Simulation summary

We ran optB88-vdW on Be₄RbAs₂P (C2/m) (remark: doubtful: the result may owe much to the strain of another method's geometry) and found that its theoretical energy gap is 0.00 eV.

When Ga4NP2As (P3m1) is calculated with DFT (LDA), the theoretical energy gap is 0.00 eV.